DFT results

formula  space group  method  computed smallest direct gap [eV]
Na2MgSnS4  I-4  HSE06 hybrid DFT  3.49